Task: estimate the DFT (r2SCAN) result for Mg₂CdIO₆ in R3.
Answer: energy separation to the next valence band of the same spin 1.59 eV

Task: estimate the DFT (r2SCAN) result for KCuFeS₂ in I4̄m2.
Answer: energy separation to the next valence band of the same spin 0.96 eV

Task: estimate the DFT (r2SCAN) result for Ag₂GeO₄ in Fddd.
Answer: energy separation to the next valence band of the same spin 0.00 eV

Task: estimate the r2SCAN+rVV10 result for C6H10Cu2N20 in P21/c.
Answer: energy separation to the next valence band of the same spin 0.13 eV

Task: estimate the DFT (r2SCAN) result for KCuFeSe2 in I-4m2.
Answer: energy separation to the next valence band of the same spin 0.77 eV

Q: What does r2SCAN+U give for KU2O6 in F-43m?
A: The energy separation to the next valence band of the same spin is 0.83 eV and the E_VBM − E_VBM(opposite spin) is 0.78 eV.

Q: What does r2SCAN+rVV10 give for K4Tc2OCl10 in I4/mmm?
A: The energy separation to the next valence band of the same spin is 0.00 eV.

Q: What does r2SCAN+U give for NiMnV2O7 in C2?
A: The energy separation to the next valence band of the same spin is 0.56 eV.

Q: What does DFT (r2SCAN) give for Np(BH₄)₃ in Fm3̄c?
A: The energy separation to the next valence band of the same spin is 0.00 eV.

Task: estimate the r2SCAN+U result for BaTi₄O₆ in Pmm2.
Answer: energy separation to the next valence band of the same spin 0.20 eV

Q: What does r2SCAN+U give for LaMgFeSnO6 in Pc?
A: The energy separation to the next valence band of the same spin is 0.00 eV.

Task: estimate the r2SCAN+U+rVV10 result for (NH₄)₂VOF₄·H₂O in P2₁/c.
Answer: energy separation to the next valence band of the same spin 0.00 eV and E_VBM − E_VBM(opposite spin) 2.64 eV

Task: estimate the r2SCAN+U result for BaFeO₂Br in C2/m.
Answer: energy separation to the next valence band of the same spin 0.33 eV

Task: estimate the r2SCAN+U result for FeCrV2O8 in C2/m.
Answer: energy separation to the next valence band of the same spin 0.19 eV

Q: What does r2SCAN+U give for MnSnF6 in R-3?
A: The energy separation to the next valence band of the same spin is 0.14 eV.

Q: What does r2SCAN+U give for NaCaMgFeSi4O12 in C2?
A: The energy separation to the next valence band of the same spin is 0.02 eV.